First-principles data

Q: What does r²SCAN with spin–orbit coupling give for RbGa(HPO3)2 (space group P63mc, #186)?
A: The valence-band spin splitting is 0.00 meV and the spin-orbit-induced spin splitting in the conduction band is 0.00 meV.

Task: estimate the r²SCAN with spin–orbit coupling result for Y3BiO3 (space group C2/m, #12).
Answer: valence-band spin splitting 0.00 meV, linear spin-splitting coefficient for holes 0.00 eV Å, spin-orbit-induced spin splitting in the conduction band 0.00 meV and spin-splitting strength α in the conduction band 0.00 eV Å

Task: estimate the r²SCAN with spin–orbit coupling result for Ba2(CN2)Cl2 (space group C2/m, #12).
Answer: valence-band spin splitting 0.00 meV, linear spin-splitting coefficient for holes 0.00 eV Å, spin-orbit-induced spin splitting in the conduction band 0.00 meV and spin-splitting strength α in the conduction band 0.00 eV Å

Q: What does r²SCAN with spin–orbit coupling give for In7GeIrO8 (space group F-43m, #216)?
A: The valence-band spin splitting is 0.00 meV and the spin-orbit-induced spin splitting in the conduction band is 0.00 meV.

Task: estimate the r²SCAN with spin–orbit coupling result for H-LiTa3O8 (space group Pmma, #51).
Answer: valence-band spin splitting 0.00 meV, linear spin-splitting coefficient for holes 0.00 eV Å, spin-orbit-induced spin splitting in the conduction band 0.00 meV and spin-splitting strength α in the conduction band 0.00 eV Å

Q: What does r²SCAN with spin–orbit coupling give for Tl2Re3S6 (space group C2/c, #15)?
A: The valence-band spin splitting is 0.00 meV, the linear spin-splitting coefficient for holes is 0.00 eV Å, the spin-orbit-induced spin splitting in the conduction band is 0.00 meV and the spin-splitting strength α in the conduction band is 0.00 eV Å.

Q: What does r²SCAN with spin–orbit coupling give for Na5P3O10 (space group C2/c, #15)?
A: The valence-band spin splitting is 0.00 meV, the linear spin-splitting coefficient for holes is 0.00 eV Å, the spin-orbit-induced spin splitting in the conduction band is 0.00 meV and the spin-splitting strength α in the conduction band is 0.00 eV Å.

Q: What does r²SCAN with spin–orbit coupling give for SrCaAuBi (space group F-43m, #216)?
A: The valence-band spin splitting is 80 meV, the linear spin-splitting coefficient for holes is 2.4 eV Å, the spin-orbit-induced spin splitting in the conduction band is 120 meV and the spin-splitting strength α in the conduction band is 2.9 eV Å.